Computed values

When PdPtSi2S6 (Cm) is calculated with r²SCAN+rVV10 (remark: doubtful: the cell and its end members may not have kept one structure), the energy of mixing from PdSiS3 and PtSiS3 in the C2/m structure is -0.917 meV/atom.
When Fe_Ni (6-fold site) in MnNi5Se8 (I-4m2) (1 in 10) is calculated with DFT (PBEsol) (remark: doubtful), the lattice constant a is 6.980 Å, the lattice constant c is 9.876 Å, the mean distance from the doped site to its 6 nearest neighbours is 2.350 Å and the change in volume per atom is 0.929 %.